Simulation summary

At the PBEsol level, Fe3In4 in #12 shows a magnetization M of 0.00 μB per atom.

According to PBEsol, MnCoNi6 in #25 (uniaxial [001] strain of +0.75%) has a magnetization M of 1.05 μB per atom.

At the r2SCAN level, Fe3Al2Si in P-3m1 (+2% biaxial strain in the (0001) plane, other dimensions held) (remark: doubtful) shows a magnetization M of 0.19 μB per atom.

At the r2SCAN level, YMnCuP2 in #119 (remark: not the ground state; doubtful: it relaxed to a cell whose proportions differ from the given one's by over 8%) shows a magnetization M of 0.75 μB per atom.

At the r2SCAN level, C15 ZrFe2 shows a magnetization M of 1.18 μB per atom. When it is measured, the saturation moment per atom is 1.04 μB (cubic Laves, polycrystal, 4.2 K, saturation magnetization).

According to r²SCAN-L, Ru2CoPt4Cu in #123 ((001) in-plane biaxial strain of -0.5%) has a magnetization M of 0.56 μB per atom.

According to r2SCAN, Fe2CoNi in #123 ((110) in-plane biaxial strain of -4.5%) has a magnetization M of 2.01 μB per atom.

According to HSE06, TaFeIrNi in #47 has a magnetization M of 0.49 μB per atom.

At the PBEsol+U level, GdO2 in #12 shows a magnetization M of 2.33 μB per atom.

According to HISS, CrSn3 in #139 has a magnetization M of 1.11 μB per atom.

At the LDA level, Fe7Pb7F34 in #12 (remark: not the ground state) shows a magnetization M of 0.71 μB per atom.

At the WC level, Y2Ni3MnGe4 in #115 shows a magnetization M of 0.25 μB per atom.